DFT results

formula & space group & theory & remark & highest Γ-point phonon frequency [cm-1] \\
\hline
Mo1 N2 Ti2 V1 & Imm2, #44 & GGA-PBEsol & without LO-TO splitting & 682 \\